Calculated properties

| compound | system | theory | remark | result |
|---|---|---|---|---|
| amorphous In-Ga-O with In:Ga = 1:2 | O atom (bonded to 3 Ga; 2.68 Å from the defect) at an O vacancy (charge 0; the missing O was bonded to 1 In and 2 Ga; nearest metals In at 1.6 Å, Ga at 1.7 Å, Ga at 2.4 Å, Ga at 3.2 Å and Ga at 3.7 Å) | LAK on r2SCAN geometries | such values missed their lab check; a learned potential made the glass | quadrupole coupling C_Q of ¹⁷O 4.07 MHz |
| extra Co atom in ordinary-density amorphous SiO2 built by bond switching | net charge -1, Fermi energy at midgap, cell average over ground-state sites | DD-PBE0 on r2SCAN geometries | not checked against measurements; the glass is a bond-switching model | solution energy (against a free Co atom) 2.53 eV |